{"formula": "zinc-blende InP", "sg": "F-43m", "case": "Cd on In's site next to Si on In's site, charge 0", "xc": "r2SCAN", "q_Bader(P) for one atom 4.4 Å from the defect center [e]": -0.81, "q_Bader(In) for one atom 4.6 Å from the defect center [e]": 0.82, "mean QTAIM charge q(In) of 4 atoms 5.4 Å from the centre of the defect [e]": 0.82}
{"formula": "HfSiO4", "sg": "I41/amd", "case": "La on Hf's site next to P on Si's site, charge -2, atom: P with 3 O at 1.57 Å and 1 Si at 2.30 Å, part of the defect", "xc": "r2SCAN", "QTAIM atomic charge of P in the ground state [e]": 2.30}